Computed values

r²SCAN+rVV10 predicts that the (011) surface of Sb2Te2S [Pnma] (ending in Te over Sb) has a tensile surface stress averaged over directions of 0.3 N/m.

r²SCAN with HSE06 band edges gives a Zr_Y center in monoclinic Sr2YAg5S6 [C2/m, monoclinic] (growth conditions most conducive to defect formation) (remark: further charges may be stable) a formation energy with Fermi level in mid gap of 0.78 eV.